Simulation summary

* PuSbTe [P4/nmm], (100) surface, 4.3 Å film: r²SCAN magnetic moment 1.67 μB per atom
* MoCsO3 [P21/m, No. 11]: TASK magnetic moment 0.20 μB per atom
* Mn2HfP2, thin film exposing the (100) face, thickness: approx. 8 Å, indexing: ordered cell: PBEsol magnetic moment 0.34 μB per atom
* CsNiI3 [P63/mmc]: LDA+U+SOC (remark: not the ground state) magnetic moment 0.40 μB per atom
* CrCuSr2O3S [P4/nmm, No. 129], (100) face, 9.7 Å thick: EV93 magnetic moment 0.38 μB per atom
* BiNiO4 [I41md, No. 109], (110) face, 9.5 Å thick: r²SCAN magnetic moment 0.17 μB per atom
* Cd3Gd [P63/mmc, No. 194], (0001) face, 7.4 Å thick: HSE06 magnetic moment 1.84 μB per atom
* AlAg2Mn2S6, thin film exposing the (010) face, thickness: approx. 10 Å, indexing: ordered cell: PBEsol magnetic moment 0.56 μB per atom
* Mn3Pt2Ni5 [Pmmm], (110) surface, 6.3 Å film: LDA magnetic moment 1.43 μB per atom
* CuAg2Co [R3m, No. 160], (11-20) face, 6.8 Å thick: HSE06 magnetic moment 0.49 μB per atom
* CrMn2CGe [I4/mcm, No. 140], (100) face, 10.4 Å thick: PBEsol magnetic moment 0.84 μB per atom
* Mn4GeS8 [F-43m], (001) surface, 9.3 Å film: r²SCAN magnetic moment 1.21 μB per atom